Within DFT-r2SCAN, a Zn atom (bonded to 4 O; 3.10 Å from the defect) at an O vacancy with one H 2.3 Å away (charge -1; as H on metal; the missing O was bonded to 2 Ga and 1 Zn; the metals nearest to the vacant site are Ga at 1.6 Å, Ga at 1.8 Å, Zn at 2.5 Å, Zn at 2.9 Å and Zn at 3.3 Å) in non-crystalline Ga-Zn oxide of metal composition Ga:Zn = 1:5 (remark: such values missed their lab check; a learned potential made the glass; metals trap two of the electrons, and in HSE06 such forms are almost never as stable as charge +1) is found to have a ⁶⁷Zn NMR quadrupolar coupling parameter C_Q of -7.8 MHz and a quadrupolar asymmetry parameter η<sub>Q</sub> of 0.89. Within r2SCAN with semicore states, a Zn atom (bonded to 4 O at 1.92 to 1.96 Å) in amorphous 3:2:1 indium-gallium-zinc oxide (pristine, quenched model 7) (remark: such values missed their lab check; a learned potential made the glass) is found to have a ⁶⁷Zn NMR quadrupolar coupling parameter C_Q of 8.0 MHz. Within DFT-r2SCAN, a Zn atom (bonded to 4 O; 3.73 Å from the defect) at an O vacancy holding two H (charge +2; as one H on metal and a hydroxyl; the missing O was bonded to 4 Zn; nearest metals Zn at 1.9 Å, Zn at 2.0 Å, Zn at 2.2 Å, Zn at 2.4 Å and Zn at 2.7 Å) in non-crystalline In-Zn oxide of metal composition In:Zn = 1:5 (remark: such values missed their lab check; a learned potential made the glass) is found to have a ⁶⁷Zn NMR quadrupolar coupling parameter C_Q of 29.1 MHz and a quadrupolar asymmetry parameter η<sub>Q</sub> of 0.42. A Zn atom (bonded to 5 O; 3.27 Å from the defect) at interstitial H (charge +1; as a hydroxyl; nearest metals Ga at 2.4 Å, Zn at 2.6 Å, Zn at 2.6 Å, Ga at 2.8 Å and Zn at 3.1 Å) in amorphous 1:3:6 indium-gallium-zinc oxide was studied in HSE06 on r2SCAN geometries (remark: such values missed their lab check; a learned potential made the glass), where its ⁶⁷Zn NMR quadrupolar coupling parameter C_Q equals 11.3 MHz. A Zn atom (bonded to 4 O; to 5 O without the defect; 2.70 Å from the defect) at an O vacancy (charge 0; the missing O was bonded to 1 In and 2 Zn; nearest metals In at 1.3 Å, Zn at 1.7 Å, Zn at 2.7 Å, Zn at 2.8 Å and Zn at 3.2 Å) in amorphous 5:1:6 indium-gallium-zinc oxide was studied in HSE06 on r2SCAN geometries (remark: such values missed their lab check; a learned potential made the glass; includes a lasting rearrangement of the glass; the sign means little, as η is near 1), where its ⁶⁷Zn NMR quadrupolar coupling parameter C_Q equals -22.2 MHz. A Zn atom (bonded to 4 O; 3.71 Å from the defect) at interstitial H (charge +1; as a hydroxyl; nearest metals In at 2.6 Å, In at 2.7 Å, In at 2.7 Å, In at 2.8 Å and In at 2.9 Å) in non-crystalline In-Zn oxide of metal composition In:Zn = 1:1 was studied in HSE06 on r2SCAN geometries (remark: such values missed their lab check; a learned potential made the glass), where its ⁶⁷Zn NMR quadrupolar coupling parameter C_Q equals 15.7 MHz. A Zn atom (bonded to 4 O; 2.41 Å from the defect) at interstitial H (charge -1; as a hydroxyl; nearest metals Zn at 2.2 Å, In at 2.4 Å, Zn at 2.4 Å, Zn at 2.7 Å and Zn at 3.0 Å) in amorphous In-Ga-Zn oxide (In:Ga:Zn = 1:1:2) was studied in LAK on r2SCAN geometries (remark: such values missed their lab check; a learned potential made the glass; it may ionize in a larger cell; metals trap two of the electrons, and in HSE06 such forms are almost never as stable as charge +1), where its ⁶⁷Zn NMR quadrupolar coupling parameter C_Q equals 23.8 MHz. A Zn atom (bonded to 4 O; 3.87 Å from the defect) at an O vacancy (charge +2; the missing O was bonded to 1 Ga and 2 Zn; nearest metals Zn at 1.8 Å, Ga at 1.9 Å, Zn at 2.2 Å, Ga at 3.1 Å and Zn at 3.4 Å) in non-crystalline Ga-Zn oxide of metal composition Ga:Zn = 1:2 was studied in LAK on r2SCAN geometries (remark: such values missed their lab check; a learned potential made the glass; includes a lasting rearrangement of the glass), where its ⁶⁷Zn NMR quadrupolar coupling parameter C_Q equals 20.9 MHz. A Zn atom (bonded to 5 O at 1.91 to 2.29 Å) in amorphous 1:4:1 indium-gallium-zinc oxide (pristine, quenched model 3) was studied in r2SCAN with semicore states (remark: such values missed their lab check; a learned potential made the glass), where its ⁶⁷Zn NMR quadrupolar coupling parameter C_Q equals 17.7 MHz. Within LAK on r2SCAN geometries, a Zn atom (bonded to 4 O at 1.90 to 2.01 Å) in amorphous Ga-Zn oxide (Ga:Zn = 1:1) (defect-free, quenched sample 7) (remark: such values missed their lab check; a learned potential made the glass) is found to have a ⁶⁷Zn NMR quadrupolar coupling parameter C_Q of 22.4 MHz. A Zn atom (bonded to 4 O at 1.92 to 2.03 Å) in amorphous 2:1:3 indium-gallium-zinc oxide (pristine, quenched model 5) was studied in LAK on r2SCAN geometries (remark: such values missed their lab check; a learned potential made the glass), where its ⁶⁷Zn NMR quadrupolar coupling parameter C_Q equals 24.0 MHz. A Zn atom (bonded to 4 O; 2.67 Å from the defect) at an O vacancy with one H 3.2 Å away (charge -1; as H on metal; the missing O was bonded to 4 Zn; the metals nearest to the vacant site are Zn at 1.5 Å, Zn at 1.6 Å, Zn at 2.0 Å, Zn at 2.7 Å and Zn at 3.2 Å) in non-crystalline In-Zn oxide of metal composition In:Zn = 1:3 was studied in HSE06 on r2SCAN geometries (remark: such values missed their lab check; a learned potential made the glass; it may ionize in a larger cell; metals trap two of the electrons, and in HSE06 such forms are almost never as stable as charge +1), where its ⁶⁷Zn NMR quadrupolar coupling parameter C_Q equals 30.7 MHz. Within HSE06 on r2SCAN geometries, a Zn atom (bonded to 4 O; 3.92 Å from the defect) at an O vacancy (charge 0; the missing O was bonded to 2 In and 1 Ga; nearest metals Zn at 1.5 Å, Ga at 1.8 Å, In at 2.2 Å, In at 2.4 Å and In at 3.7 Å) in amorphous 1:2:1 indium-gallium-zinc oxide (remark: such values missed their lab check; a learned potential made the glass) is found to have a ⁶⁷Zn NMR quadrupolar coupling parameter C_Q of 17.5 MHz. Within LAK on r2SCAN geometries, a Zn atom (neighbours O at 1.85, 1.89 and 1.98 Å; nearest metal Zn at 2.91 Å; 2.8 Å from the defect) at interstitial H (charge +1; as a hydroxyl; nearest metals Zn at 2.3 Å, In at 2.7 Å, Zn at 2.8 Å, In at 2.9 Å and Zn at 3.0 Å) in non-crystalline In-Zn oxide of metal composition In:Zn = 1:2 (remark: such values missed their lab check; a learned potential made the glass; includes a lasting rearrangement of the glass) is found to have a ⁶⁷Zn NMR quadrupolar coupling parameter C_Q of 52.6 MHz and a quadrupolar asymmetry parameter η<sub>Q</sub> of 0.46. A Zn atom (neighbours O at 1.90, 1.97 and 1.99 Å; H at 1.66 Å; nearest metal Zn at 2.63 Å; 1.66 Å from the defect) at an O vacancy holding one H (charge +1; as H on metal; the missing O was bonded to 2 In and 2 Zn; nearest metals Zn at 1.8 Å, In at 2.2 Å, In at 2.2 Å, Zn at 2.9 Å and Zn at 3.5 Å) in amorphous 5:1:3 indium-gallium-zinc oxide was studied in LAK on r2SCAN geometries (remark: such values missed their lab check; a learned potential made the glass), where its ⁶⁷Zn NMR quadrupolar coupling parameter C_Q equals -16.7 MHz and its quadrupolar asymmetry parameter η<sub>Q</sub> equals 0.24. Within LAK on r2SCAN geometries, a Zn atom (bonded to 6 O at 1.97 to 2.37 Å) in non-crystalline Ga-Zn oxide of metal composition Ga:Zn = 2:1 (pristine, quenched model 3) (remark: such values missed their lab check; a learned potential made the glass) is found to have a ⁶⁷Zn NMR quadrupolar coupling parameter C_Q of 12.3 MHz.